Computed values

NbWSe2Te2 [P-6m2]; vdW-DF-C09 (remark: doubtful); DOS within ~0.4 eV of E_F: 0.478 states/eV per atom
Mo3CrN4 [No. 187], neutral Cr-on-Mo antisite defect (Cr_{Mo}) (site 2 of 2), simulation box of 32 atoms; DFT (PBE) (remark: doubtful); net spin magnetisation per cell: 0.218 Bohr magnetons; largest single-site spin moment (m_max): 0.218 Bohr magnetons